When Si-site Mo at the coincidence heterointerface of CoSi₂(111) (Si termination) with Ru(0001) (one solute per 0.86 nm² of interface, lattice-matched at 7:13 surface cells with a 5.2° twist, mismatch strain of 2% and 2% taken up by Ru) is calculated with RPBE (remark: the same calculation in r2SCAN missed its lab check; an idealized interface, with no sites tried inside the Ru; the conductor would break within itself first), the Rice-Wang change in the work of separation per solute atom (negative if embrittling) (solute on the CoSi2 fracture surface) is -0.28 eV. We ran HSE06 ΔSCF on r²SCAN+rVV10 geometries on an O atom (bonded to H and C) of intact adsorbed acetic acid on clean hexagonal 4H-SiC(112̄0) (adsorption density 0.93 nm⁻²) (remark: not checked against measurements; at best metastable, as a reacted form is lower) and found that its core-level O 1s binding-energy shift (relative to O bonded to H and C in gaseous AcOH) is -2.26 eV. When an O atom (bonded to 1 In and 2 Ga; 3.60 Å from the defect) at an O vacancy (charge +2; the missing O was bonded to 2 In and 2 Ga; nearest metals Ga at 2.0 Å, Ga at 2.1 Å, In at 2.6 Å, In at 2.7 Å and In at 3.6 Å) in amorphous In-Ga oxide (In:Ga = 3:1) is calculated with HSE06 on r²SCAN geometries (remark: such values missed their lab check; a learned potential made the glass), the quadrupole coupling C_Q of ¹⁷O is 3.21 MHz. When the reaction CO2* → CO* + O* on Mo(321) precovered with 9.0 CO per nm² (1.11 nm² cell) is calculated with harmonic transition-state theory on rev-vdW-DF2 (remark: this method missed its lab check on clean surfaces' barriers; the layer rearranges into a higher form than its reference, and a lower one may exist; the layer has a lower arrangement that the search missed; the barrier may be far too high, as the path may not begin at the reactant's lowest pose; the search may have missed a lower arrangement of the layer), the log10 of the forward rate constant in s⁻¹ (200 °C) is 6.6, the log10 of the forward rate constant in s⁻¹ (300 °C) is 7.9 and the log10 of the forward rate constant in s⁻¹ (400 °C) is 8.8. We ran HSE06 on r²SCAN geometries on Sn on Ga's site at the Ga core of the Frank partial of vacancy type in gallium(III) arsenide [F4̄3m, no. 216] (partial with b = 1/3⟨111⟩ bounding a (111) stacking fault, ξ ∥ ⟨110⟩, lowest-energy core of those found, 1 defect per 16.0 Å of line length) (remark: not checked against measurements; includes the potential of a charged line, which depends on the cell) and found that its transition level above the bulk valence band (+1/-1, at the core) is 0.91 eV. We ran PBEsol on r²SCAN geometries on Niᵢ in titanium monosilicide [Pnma, no. 62] (remark: not checked against measurements) and found that its solution energy (against bulk Ni) is 1.33 eV. When H at an interstitial site in a-In₂O₃ (180-atom cell, configuration 3) is calculated with HSE06 + transition-state theory with r²SCAN prefactors (remark: a learned potential made the glass; the activation energy is too high, to judge by measurements), the log10 of the defect's diffusivity in cm²/s (charge +1, at 100 °C) is -18.2. We ran HISS on a Ga vacancy near the interface of pseudomorphic Al0.25Ga0.75N on GaN(0001) (1.6 Å into the Al0.25Ga0.75N from interface 1, the Ga face, (0001), of GaN against Al0.25Ga0.75N, at a site bonded to 4 N, Fermi level at the VBM of GaN, against α-Ga) (remark: one site in one model; the defect moves or rebonds away from this site; a hybrid's energy for a metal is a doubtful reference; not checked against measurements) and found that its formation energy (charge +4) is 4.35 eV, its formation energy (charge +3) is 4.78 eV and its formation energy (charge +2) is 6.12 eV. When a Ga atom (bonded to 4 O; to 5 O without the defect; 3.56 Å from the defect) at an O vacancy holding one H (charge -1; as H on metal; the missing O was bonded to 2 Ga and 1 Zn; nearest metals Ga at 1.3 Å, Ga at 1.7 Å, Zn at 2.1 Å, Ga at 3.0 Å and Ga at 3.5 Å) in non-crystalline In–Ga–Zn oxide with [In]:[Ga]:[Zn] = 1:4:1 is calculated with HSE06 on r²SCAN geometries (remark: such values missed their lab check; a learned potential made the glass; metals trap two of the electrons, and in HSE06 such forms are almost never as stable as charge +1), the quadrupole coupling C_Q of ⁷¹Ga is 11.9 MHz. We ran r²SCAN on an O atom (bonded to 1 In and 2 Ga; 2.80 Å from the defect) at an O vacancy holding two H (charge 0; as two H on metals; the missing O was bonded to 3 Ga; nearest metals Ga at 1.9 Å, Ga at 2.3 Å, Ga at 2.4 Å, Ga at 2.9 Å and Ga at 3.0 Å) in amorphous ternary oxide containing indium and gallium in a mole ratio of 1 to 2 (remark: not checked against measurements; a learned potential made the glass; with the core hole its sign may differ) and found that its initial-state O 1s binding-energy shift (relative to its element's mean in the defect-free film) is -0.08 eV and its initial-state O 1s binding-energy shift (relative to the same atom without the defect) is 0.08 eV. We ran CCSD(T)//ωB97X-D3(BJ) on the gas-phase dissociative electron attachment e⁻ + Ir(NMe2)2 → Ir(NMe2)⁻ + NMe2 (remark: not checked against measurements) and found that its thermochemical threshold energy at 0 K is 2.58 eV. We ran CCSD(T) with measured sublimation enthalpies on the reaction of Ni(CH₂CHCH₂)₂ gas with 12 O₃ gas to form solid nickel, 6 CO₂(g), 5 H₂(g) and 12 O₂(g) and found that its reaction enthalpy at 298 K is -44.77 eV. When a Ga atom (bonded to 3 C, and to O of the surface) of intact adsorbed GaMe3 on hydroxylated monoclinic ZrO2(-111), with 4.5 bridging OH per nm² (coverage 0.75 per nm²) is calculated with PBEsol ΔSCF on r²SCAN+rVV10 geometries (remark: its lab check passed, but had no case like this; its calibration, in a metal, may not carry over; a bond of the surface opens), the core-level Ga 2p3/2 binding energy (from the vacuum level of the adsorbate-free surface, calibrated to one measured line) is 1120.58 eV. We ran r²SCAN on an O atom (bonded to 2 Ga and 2 Zn; 3.10 Å from the defect) at an O vacancy (charge 0; the missing O was bonded to 2 In and 1 Ga; nearest metals In at 1.4 Å, In at 2.3 Å, Ga at 2.4 Å, In at 3.1 Å and Zn at 3.2 Å) in a-InGaZnO₄ cooled at a rate of 3 × 10¹² K/s (remark: such values missed their lab check; a learned potential made the glass) and found that its quadrupole coupling C_Q of ¹⁷O is 2.60 MHz and its field-gradient asymmetry η is 0.48. We ran rev-vdW-DF2 on CHCHCHCHCCH₂C on Ir(100) and found that its net Bader charge on the adsorbate is -0.75 e, its work function change on adsorption (one adsorbate per 1.19 nm²) is -1.08 eV and its highest harmonic wavenumber of the adsorbate is 3028 cm-1. We ran r²SCAN with half a core hole on an O atom (neighbours In at 2.06 Å (which has 5 O), In at 2.10 Å (6 O), In at 2.15 Å (6 O), In at 2.23 Å (5 O)) in non-crystalline In–Ga–Zn oxide with [In]:[Ga]:[Zn] = 4:1:1 (melt-quench model no. 6, without defects, 1 eV smearing, energy calibration from the experimental ZnO peak position) (remark: such values missed their lab check; a learned potential made the glass) and found that its onset of the O K-edge absorption (where the cross-section reaches 0.25 Mb) is 531.99 eV, its centroid of the O K-edge absorption (over 528 to 548 eV) is 538.67 eV, its peak energy of the O K-edge absorption (1st of 3 peaks) is 534.5 eV, its peak energy of the O K-edge absorption (2nd of 3 peaks) is 539.5 eV and its peak energy of the O K-edge absorption (3rd of 3 peaks) is 546.2 eV.